- Ga2CaP2O7 (No. 155): r2SCAN+rVV10 harmonic average of the effective mass of holes over crystal directions 1.750 m₀